Calculated properties

According to LAK, a V_O in a TiN(001)-electrode stack of amorphous Ta2O5 (2.1 Å from the outermost electrode layer at interface 2, site with 2 Ta + 1 Ti nearest neighbours, areal density 8.6×10¹³ cm⁻²) (remark: one site in one model; not checked against measurements) has an E_f at the electrode's E_F (O2 molecule reference) of 6.28 eV, an energy to scavenge this O into the electrode by exchange with an inner N, which moves towards or into the interface (ΔE < 0 favourable) of 6.83 eV, a scavenging energy for moving this site's O into an existing N vacancy in the electrode (negative = favourable) of 1.66 eV and a relocation energy of oxygen from this site to the nearest interface (negative if favorable) of 3.39 eV. According to LAK, Cl-for-O substitution in a monoclinic HfO2(010) stack with W(110) electrodes on both sides (1.9 Å from the outermost electrode layer at interface 1, site with 1 Hf + 2 W nearest neighbours, areal density 9.4×10¹³ cm⁻²) (remark: one site in one model; includes another atom's leaving its site; not checked against measurements) has an E_form (E_F = electrode Fermi level, μ referenced to molecular Cl2 and O2) of 2.73 eV. According to DFT-PBEsol, interstitial H in a stack of monoclinic HfO2(010) between Mo(110) electrodes with 5.6 more O per nm² (N = 9.4×10¹³ cm⁻², 1.6 Å from the electrode's outermost plane at interface 1) (remark: one site in one model; not checked against measurements) has an E_f at the electrode's E_F (H2 molecule reference) of -0.71 eV. According to DFT-r2SCAN, La_Ti in the TiN(001)–m-HfO2(010)–TiN(001) capacitor stack (1.0 Å from the outermost electrode layer at interface 1, site with 5 N + 1 O nearest neighbours, areal density 9.4×10¹³ cm⁻²) (remark: one site in one model; includes a wider rearrangement of the stack; not checked against measurements) has a formation energy at the electrode Fermi level, referenced to dhcp La and hcp Ti of 0.74 eV. According to DFT-r2SCAN, interstitial O in a stack of amorphous SiO2 between Mo(110) electrodes with 1.8 more O per nm² (7.6 Å from the electrode's outer plane at interface 1, in the amorphous SiO2, 8.9×10¹³ per cm²) (remark: one site in one model; the defect moves or rebonds away from this site; includes another atom's leaving its site; includes a wider rearrangement of the stack; a lone defect's would differ; only one void was searched; not checked against measurements) has an E_f at the electrode's E_F (O2 molecule reference) of -3.98 eV. According to DFT-PBEsol, F_O in the Ru(0001)/a-Al2O3/Ru(0001) stack (2.4 Å from the outermost electrode layer at interface 1, site with 2 Al + 1 Ru nearest neighbours, areal density 10.5×10¹³ cm⁻²) (remark: one site in one model; not checked against measurements) has an E_form (E_F = electrode Fermi level, μ referenced to molecular F2 and O2) of 0.12 eV. According to DFT-r2SCAN, La replacing Al in the TaN(001) / a-Al2O3 / TaN(001) stack with 4.8 O atoms per nm² in excess (2.6 Å from the electrode's outermost atomic layer at interface 1, bonded to 4 O, 8.0×10¹³ cm⁻²) (remark: one site in one model; includes a wider rearrangement of the stack; not checked against measurements) has a formation energy at the electrode's Fermi level (against double hcp La and fcc Al) of -1.08 eV. According to DFT-HSE06, Pt(111)/m-HfO2(010)/Pt(111) stack with an interstitial O (located in the electrode at a distance of 2.9 Å from interface #1, areal concentration 9.4×10¹³ cm⁻²) (remark: one site in one model; its own relaxation would lower it; run without spin; not checked against measurements) has an E_f at the electrode's E_F (O2 molecule reference) of 1.16 eV.